Computed values

Within r2SCAN meta-GGA, LuNi2 Laves phase (Fd-3m) is found to have a magnetization M of 0.00 μ_B/atom.

Within r2SCAN meta-GGA, rhombohedral Ti<sub>4</sub>CH<sub>3</sub> (No. 166) is found to have a magnetization M of 0.00 μ_B/atom.

monoclinic PdGa<sub>8</sub>Ge<sub>3</sub>Br<sub>32</sub> (No. 12) was studied in HSE06+D3 (remark: the magnetic order is undecided), where its magnetization M equals 0.05 μ_B/atom.

YFeSi (P4/nmm) was studied in r2SCAN meta-GGA, where its magnetization M equals 1.00 μ_B/atom.

Within PBE0, monoclinic ordered Ga<sub>0.25</sub>Al<sub>0.75</sub>N (No. 6) is found to have a magnetization M of 0.00 μ_B/atom.

tetragonal SrNdAlO<sub>4</sub> (No. 107) was studied in HSE06 hybrid DFT (remark: 4f moments left out), where its magnetization M equals 0.00 μ_B/atom.

Within DFT (PBEsol), hexagonal LaPd<sub>6</sub>Sn<sub>4</sub> (No. 187) is found to have a magnetization M of 0.00 μ_B/atom.

Within r2SCAN meta-GGA, Sr3Sc(BO3)3 (R-3) is found to have a magnetization M of 0.00 μ_B/atom.